* Sn$_3$WS$_5$ [#7]: HSE06+D3 ΔH$_f$ -0.62 eV/atom
* YInS$_2$ [#5]: hybrid DFT (HSE06) calculated bandgap 0.90 eV
* BaSc$_6$Ir$_6$Al$_2$Sb$_2$ [#115]: DFT (r2SCAN) cell volume per atom 19.8 A^3/atom
* SnSiF6 [C2/c]: TASK calculated E$_g$,dir^TASK − E$_g$,fund^TASK 0.00 eV
* SnF$_2$ [#60]: DFT (r2SCAN) incompressibility 15 GPa [observed: SnF2 (monoclinic, C2/c): bulk modulus 17.19 GPa (single crystal, 293 K, adiabatic, Hill average of single-crystal constants, ultrasonic pulse)]
* Na2Ca6Mn8Si15H3O42(BO3) [P1]: r²SCAN+U density 3.39 g/cm³, energy above the convex hull of competing phases 35 meV/atom
* Zr9SnTe17 [P3m1]: DFT (r2SCAN) ΔH$_f$ -0.97 eV/atom
* Pd$_4$PbP$_8$ [#2]: DFT (r2SCAN) magnetic moment 0.00 Bohr magnetons per atom
* Li$_{16}$Zn$_8$Al$_{16}$Se$_{37}$S$_2$ [#1]: r²SCAN+rVV10 cell volume per atom 22.6 A^3/atom
* IrTaO4 [I41md]: the study of doping limits (r²SCAN, against HSE06's band edges) n-type doping limit below the CBM 1.61 eV
* Rb$_6$IrAu$_5$Sb$_4$ [#10]: r²SCAN+rVV10 modulus of elasticity in shear 7 GPa, modulus of elasticity 20 GPa
* YTa3O9 [P21/m]: r²SCANh cell volume per atom 12.3 A^3/atom
* Mg$_9$Zn$_2$As$_4$Te$_5$ [#166]: hybrid DFT (HSE06) calculated bandgap 1.17 eV
* LiBaAl$_3$N$_4$ [#84]: hybrid DFT (HSE06) calculated minimum direct band gap 3.60 eV
* Na3W10Si16 [I4/mmm]: hybrid DFT (HSE06) calculated bandgap 0.00 eV
* HgZnSe$_2$ [#33]: r²SCAN+rVV10 magnetic moment 0.00 Bohr magnetons per atom
* CoCu6Ga8 [Pm-3m]: DFT (r2SCAN) density 8.17 g/cm³, energy above the convex hull of competing phases 130 meV/atom, cohesion energy 3.40 eV/atom, electronic density of states at the Fermi level N(E$_F$) 0.28 per eV per atom
* dolomite-type MgSn(BO$_3$)$_2$: hybrid DFT (HSE06) calculated bandgap 5.90 eV
* YAlO$_3$ perovskite: r²SCAN, with faces that a learned potential relaxed and DFT didn't formation energy of a 5 nm nanoparticle from MLIP-relaxed slabs (no DFT relaxation) -3.487 eV/atom
* (001) Nb$_6$O surface [#12]: DFT (r2SCAN) work function φ 4.34 eV
* AlAs [#136]: r²SCAN+rVV10 magnetic moment 0.00 Bohr magnetons per atom
* Ba7Ta8O24 [I4/mmm]: DFT (r2SCAN) modulus of elasticity in shear 107 GPa, modulus of elasticity 273 GPa
* Cr$_3$MnFe$_4$Al$_8$Si$_8$ [#35]: DFT (r2SCAN) density 5.01 g/cm³, energy above the convex hull of competing phases 28 meV/atom, cohesion energy 4.34 eV/atom, electronic density of states at the Fermi level N(E$_F$) 0.14 per eV per atom
* La3O3(OH)Se [R-3m], (0001) surface: r²SCAN+rVV10 ionization energy (IE) calculated with a semilocal XC functional 3.00 eV, semilocal electron affinity χ = E$_{vac}$ − E$_C$ 0.25 eV